Compound, System, Method, V···Cl separation in the bond undergoing cleavage [angstrom], Breaking-bond V-Cl MBO, H···I separation in the bond undergoing cleavage [angstrom], Breaking-bond H-I MBO, Distance between the V and I atoms of the bond being made [angstrom], MBO of the forming V–I bond
first-order saddle point on the gas-phase protolysis pathway from VCl4 + HI to VCl3I + HCl, doublet path, ωB97X-D3(BJ), 2.35, 0.70, 1.94, 0.41, 2.77, 0.73